Q: What does transition-state theory on ωB97M-V//r2SCAN+rVV10 give for H2O adsorbed on a full inhibitor layer of trimethoxy(phenyl)silane (bound by SiPh(OMe)3 + H* → SiC8H11O2* + CH4O; 2.1 per nm²) on non-crystalline SiO2 with 4.1 surface OH groups per square nanometer (1.45 nm² supercell, gas pressure 10 Pa) (remark: r2SCAN+rVV10 missed its lab check on layers' densities and losses; one patch of a glass that a learned potential made; the slab has a lower form)?
A: The log10 of the equilibrium site occupancy (fraction of sites) by the intact molecule at 250 °C, neglecting reactions is -6.1.

Q: What does transition-state theory on rev-vdW-DF2//r2SCAN+rVV10 give for MoCl5 adsorbed on a full inhibitor layer of octylphosphonic acid (bound by OctPO3H2 → PC8H18O3* + ½ H2; 5.0 per nm²) on clean (100) surface of TiN (1.78 nm² supercell, gas pressure 10 Pa) (remark: not checked against measurements; the adsorbed precursor is ionized, so this holds only at about one per cell; with estimated vibrations)?
A: The log10 of the equilibrium site occupancy (fraction of sites) by the intact molecule at 400 °C, neglecting reactions is -7.3.

Task: estimate the transition-state theory on r2SCAN+rVV10 result for MoCl5 adsorbed on H-terminated Si0.5Ge0.5(100)-(2×1) (one H per dimer atom) (1.22 nm² supercell, gas pressure 10 Pa) (remark: not checked against measurements; one random arrangement of the alloy).
Answer: log10 of the equilibrium site occupancy (fraction of sites) by the intact molecule at 250 °C, neglecting reactions -5.4

Task: estimate the transition-state theory on optB88-vdW//r2SCAN+rVV10 result for MoOCl4 adsorbed on (001)-oriented monoclinic HfO2 with an aminated surface of 3.8 NH2 bridges and 3.8 OH bridges per nm² (1.06 nm² supercell, gas pressure 10 Pa) (remark: not checked against measurements; the slab has a lower form).
Answer: log10 of the equilibrium site occupancy (fraction of sites) by the intact molecule at 250 °C, neglecting reactions -4.0

Task: estimate the transition-state theory on optB88-vdW//r2SCAN+rVV10 result for tetrakis(dimethylamido)hafnium adsorbed on a full inhibitor layer of pyridine (bound by pyridine → C5H4N* + ½ H2; 4.2 per nm²), less one molecule per cell, on bare Pt(111) (1.67 nm² cell, gas at 10 Pa) (remark: not checked against measurements; with estimated vibrations).
Answer: log10 of the equilibrium site occupancy (fraction of sites) by the intact molecule at 250 °C, neglecting reactions -5.8

Task: estimate the transition-state theory on rev-vdW-DF2//r2SCAN+rVV10 result for (cyclopentadienyl)tris(dimethylamido)hafnium adsorbed on a full inhibitor layer of isopropanol (bound by iPrOH → C3H7O* + ½ H2; 3.4 per nm²) on clean Cu(111) (1.48 nm² supercell, gas pressure 10 Pa) (remark: not checked against measurements; with estimated vibrations).
Answer: log10 of the equilibrium site occupancy (fraction of sites) by the intact molecule at 250 °C, neglecting reactions -10.5

Task: estimate the transition-state theory on optB88-vdW//r2SCAN+rVV10 result for MoO2Cl2 adsorbed on a full inhibitor layer of (dimethylamino)trimethylsilane (bound by SiMe3(NMe2) → SiC3H9* + C2H6N*; 1.1 per nm²), less one molecule per cell, on Mo(110), with half a layer of O in threefold hollows (2×1) (1.82 nm² cell, gas at 10 Pa) (remark: not checked against measurements; with estimated vibrations).
Answer: log10 of the equilibrium site occupancy (fraction of sites) by the intact molecule at 400 °C, neglecting reactions 0.0

Q: What does transition-state theory on r2SCAN+rVV10 give for MoOCl4 adsorbed on a full inhibitor layer of aniline (bound by aniline → C6H6N* + ½ H2; 2.7 per nm²) on clean W(110) (1.48 nm² supercell, gas pressure 10 Pa) (remark: not checked against measurements; the inhibitors move aside, over an unknown barrier; with estimated vibrations)?
A: The log10 of the equilibrium site occupancy (fraction of sites) by the intact molecule at 400 °C, neglecting reactions is 0.0.

Q: What does transition-state theory on optB88-vdW//r2SCAN+rVV10 give for MoOCl4 adsorbed on Ru(0001), with a full layer of H in fcc hollows (1.01 nm² cell, gas at 10 Pa) (remark: not checked against measurements; another reaction may be faster; crowded by its periodic images; the adsorbed molecule is an ion)?
A: The log10 of the equilibrium site occupancy (fraction of sites) by the intact molecule at 250 °C, neglecting reactions is -3.8.

Q: What does transition-state theory on rev-vdW-DF2//r2SCAN+rVV10 give for (cyclopentadienyl)tris(dimethylamido)hafnium adsorbed on a-Si3N4 surface bearing 4.3 NH2 groups and 4.3 NH groups per nm² (1.16 nm² supercell, gas pressure 10 Pa) (remark: not checked against measurements; a lower, reacted state exists; one patch of a glass that a learned potential made; the slab has a lower form)?
A: The log10 of the equilibrium site occupancy (fraction of sites) by the intact molecule at 250 °C, neglecting reactions is -7.0.

Q: What does transition-state theory on r2SCAN+rVV10 give for MoCl5 adsorbed on a full inhibitor layer of bis(dimethylamino)dimethylsilane (bound by SiMe2(NMe2)2 + H* → SiC4H12N* + C2H7N; 2.0 per nm²), less one molecule per cell, on amorphous MoO3 with 4.1 OH per nm² (a model of molybdenum's native oxide) (1.46 nm² cell, gas at 10 Pa) (remark: not checked against measurements; it binds more strongly between the inhibitors; one patch of a glass that a learned potential made; rates may be too high at low temperature; with estimated vibrations)?
A: The log10 of the equilibrium site occupancy (fraction of sites) by the intact molecule at 400 °C, neglecting reactions is -2.9.

Q: What does transition-state theory on HSE06-D3(BJ)//r2SCAN+rVV10 give for H2 adsorbed on hydroxylated monoclinic ZrO2(-111), with 4.5 bridging OH per nm², carrying the product of O-H* + Ru(cymene)(chd) → O-Ru(cymene)(chd·H)* (1.33 nm² supercell, gas pressure 10 Pa) (remark: not checked against measurements)?
A: The log10 of the equilibrium site occupancy (fraction of sites) by the intact molecule at 250 °C, neglecting reactions is -8.6.